Calculated properties

formula, symmetry, system, theory, magnetic moment on the Fe atom [μ_B]
tungsten carbide, #187, Fe_{W} center, optB86b-vdW on r2SCAN geometries, 0